DFT results

Crystal, Space group, System, Method, Result
Co8TiW3, "P-4m2, no. 115", at the lattice parameters of TiNb3Co8, PBEsol, electronic density of states near the Fermi level (within about 0.4 eV) 1.575 states/eV per atom; spin polarisation of the electronic states near the Fermi level -12.45 %; maximum local spin moment 0.465 Bohr magnetons
C3N4Nb2Ti5, "R3m, no. 160", at 16 gigapascals, vdW-DF-cx, electronic density of states near the Fermi level (within about 0.4 eV) 0.321 states/eV per atom
WSe3, P6/mmm, -, PBE+U, electronic density of states near the Fermi level (within about 0.4 eV) 0.604 states/eV per atom
Ba2O9Ru3Sr, "P4/mmm, no. 123", -, PBEsol, electronic density of states near the Fermi level (within about 0.4 eV) 0.638 states/eV per atom; spin polarisation of the electronic states near the Fermi level -0.06 %; maximum local spin moment 1.142 Bohr magnetons